DFT results

[DFT-r2SCAN] AgAu6Sn [Amm2, orthorhombic]: interband ε2 at 3 eV = 7.4, interband ε2 at 5 eV = 5.1